DFT results

[r2SCAN] α-quartz silicon dioxide in #154, Sn_Si–C_Si, q = 0: Q_Si (Bader, single atom at r = 4.6 Å from the defect centre) = 3.22 e
[r2SCAN on r2SCAN+rVV10 geometries] bare (100)-oriented silicon surface with asymmetric dimers in a primitive (2×2) pattern, surface Si atom (bonded to 3 Si, and to O of the adsorbate; 0.4 Å below the adsorbate-free surface's top heavy atom) beside intact adsorbed CF3COOH, 0.85 nm⁻² coverage (remark: at best metastable, as a reacted form is lower): atoms-in-molecules (AIM) charge on Si in the ground state = 0.70 e, QTAIM charge of Si in the presence of the core hole, including the hole's charge = -0.34 e